Computed values

Task: estimate the r2SCAN meta-GGA result for Mg$_2$ZnN$_2$ (I4/mmm, #139).
Answer: G 31 GPa and Young's modulus 84 GPa

Task: estimate the r2SCAN meta-GGA result for Pd$_4$Au (I4/m, #87).
Answer: G 47 GPa and Young's modulus 129 GPa